hybrid DFT (HSE06) predicts that trigonal FrAgSnCl$_{6}$ (francium silver tin chloride) (P312) has an elastic stiffness constant C$_{44}$ of 4.86 GPa, a Poisson's ratio (Hill) of 0.359, a longitudinal wave velocity of the polycrystalline aggregate of 2.271 km/s, a shear sound speed (polycrystalline) of 1.064 km/s and a θ$_{D}$ from the mean sound velocity of 107.7 K.